Computed values

LAK with a full core hole on r2SCAN geometries gives an O atom (neighbours Ga at 1.83 Å (which has 4 O), In at 2.07 Å (6 O), In at 2.13 Å (6 O)) in non-crystalline InGaZnO$_{4}$ (defect-free, quenched sample 8, rearranged to a lower-energy structure, broadened by 1 eV, energy axis aligned to the experimental ZnO peak) (remark: not checked against measurements; a learned potential made the glass) an O K-edge XANES peak height (absolute cross section, peak 1 of 3) of 0.73 Mb, an O K-edge absorption cross section at the 2nd of 3 peaks of 0.78 Mb and an oxygen K-edge X-ray absorption cross section at peak 3 of 3 of 0.88 Mb.